r²SCAN run on the 180° domain wall on (010) in polar orthorhombic (Pca21) Hf0.5Zr0.5O2, with the tetragonal pattern reversed and the polar layers in register, which is locally Pbca, cations ordered in planes that alternate along c, at -2% biaxial strain across the polar axis (remark: not checked against measurements) finished: domain-wall energy = -60.6 mJ/m², domain-wall migration barrier for a one-step shift of the whole wall, with O staying in its cation tetrahedron = 447.3 mJ/m², cross-wall polarization change (O staying in its cation tetrahedron) = 117.6 μC/cm²
r2SCAN+rVV10 run on the 180° domain wall on (010) in polar orthorhombic (Pca21) Zr0.944Ti0.056O2, with the tetragonal pattern kept and the polar layers in register, one random arrangement of 216 sites (remark: not checked against measurements; the walls aren't all flat) finished: domain-wall energy = 249 mJ/m²
r²SCAN run on 180° DW on (010) in o-ZrO2 (Pca21), 0% a-axis and +3% b-axis strain transverse to the polar axis, tetragonal pattern maintained, polar layers half a cell out of registry (remark: not checked against measurements) finished: domain-wall energy = 208.6 mJ/m², domain-wall migration barrier for a one-step shift of the whole wall, with O staying in its cation tetrahedron = 52.2 mJ/m², cross-wall polarization change (O staying in its cation tetrahedron) = 92.8 μC/cm²
LDA on r2SCAN+rVV10 geometries run on 180° DW on (21-30) in wurtzite-type AgI, array of kinks spaced 2.5 cells apart on an IDB*, wall moves as the kinks move (remark: not checked against measurements; a lower form on the path isn't counted) finished: domain-wall energy = -0.2 mJ/m²
r2SCAN+rVV10 run on the 180° domain wall on (10-10) in wurtzite Al0.741Mg0.130Hf0.130N, the zigzag inversion boundary IDB*, one random arrangement of 216 sites (remark: not checked against measurements) finished: domain-wall energy = 175 mJ/m², mean areal energy barrier for flat-wall motion over one step = 345 mJ/m²
LDA on r2SCAN+rVV10 geometries run on 180° DW on (010) in o-HfO2 (Pca21), tetragonal pattern, in-register polar layers, -1% biaxial strain perpendicular to the polar axis (remark: not checked against measurements) finished: domain-wall energy = 479.1 mJ/m², domain-wall migration barrier for a one-step shift of the whole wall, with O staying in its cation tetrahedron = 41.7 mJ/m²
LDA on r2SCAN+rVV10 geometries run on the 180° domain wall on (10-10) in wurtzite ZnO, the zigzag inversion boundary IDB* (remark: not checked against measurements) finished: domain-wall energy = 189.1 mJ/m², energy barrier for domain-wall motion by one step, per unit area = 257.8 mJ/m²
LDA on r2SCAN+rVV10 geometries run on the 180° domain wall on (31-40) in wurtzite BeO, an IDB* with a kink every 3½ cells, whose step moves those kinks, at +4% biaxial strain across the polar axis (remark: not checked against measurements) finished: domain-wall energy = 226.5 mJ/m², energy barrier for domain-wall motion by one step, per unit area = 118.1 mJ/m²
HSE06 on r2SCAN+rVV10 geometries run on 180° DW on (21-30) in wurtzite-type ZnS, stepped IDB* (a kink each 2½ cells), propagating through movement of those kinks, under -2% c-plane biaxial strain (remark: not checked against measurements) finished: domain-wall energy = 183.9 mJ/m², energy barrier for domain-wall motion by one step, per unit area = 96.7 mJ/m²
PBEsol run on 180° DW on (21-30) in wurtzite-type CdS, array of kinks spaced 2.5 cells apart on an IDB*, wall moves as the kinks move (remark: not checked against measurements) finished: domain-wall energy = 118 mJ/m², energy barrier for domain-wall motion by one step, per unit area = 66.7 mJ/m², polarization change across the domain wall = 106.8 μC/cm²
HSE06 on r2SCAN+rVV10 geometries run on 180° DW on (100) in tetragonal PbTiO3, with a and b clamped to SrTiO3 (remark: not checked against measurements) finished: domain-wall energy = 201.2 mJ/m²
r²SCAN run on 180° DW on (11-20) in wurtzite-type SiC, armchair IDB (remark: not checked against measurements) finished: domain-wall energy = 529.8 mJ/m², energy barrier for domain-wall motion by one step, per unit area = 587.3 mJ/m², polarization change across the domain wall = 381.9 μC/cm²
LDA on r2SCAN+rVV10 geometries run on the 180° domain wall on (11-20) in wurtzite CuI, the armchair inversion boundary, at -3% biaxial strain across the polar axis (remark: not checked against measurements; a lower form on the path isn't counted) finished: domain-wall energy = -19.2 mJ/m²
PBEsol run on 180° DW on (31-40) in wurtzite-type ZnSe, array of kinks spaced 3.5 cells apart on an IDB*, wall moves as the kinks move (remark: not checked against measurements) finished: domain-wall energy = 151.1 mJ/m², energy barrier for domain-wall motion by one step, per unit area = 61.8 mJ/m², polarization change across the domain wall = 116.8 μC/cm²
r²SCAN run on 180° DW on (11-20) in wurtzite-type BN, armchair 180° wall, a-lattice strained biaxially by -4%, ⊥ P_s (remark: not checked against measurements) finished: domain-wall energy = 1096.0 mJ/m², energy barrier for domain-wall motion by one step, per unit area = 1049.8 mJ/m², polarization change across the domain wall = 455.0 μC/cm²
r2SCAN+rVV10 run on 180° DW on (10-10) in wurtzite-type Al0.917Gd0.083N, IDB* boundary (zigzag), random-alloy model with 216 sites, one configuration only (remark: not checked against measurements) finished: domain-wall energy = 189 mJ/m², mean areal energy barrier for flat-wall motion over one step = 540 mJ/m²
RPA@r2SCAN on r2SCAN+rVV10 geometries run on 180° DW on (10-10) in wurtzite-type LiI, IDB* running along the zigzag direction (remark: not checked against measurements; in a short cell, with convergence untested) finished: domain-wall energy = 28 mJ/m², energy barrier for domain-wall motion by one step, per unit area = 61.0 mJ/m²